According to r2SCAN meta-GGA, lanthanum(III) selenite (La2(SeO3)3) (Pnma, #62) has a calculated band gap of 4.05 eV.
At the DD-r2SCANH with spin-orbit coupling level, Sr2La2O5 (Cmce, #64) shows a calculated band gap of 5.87 eV.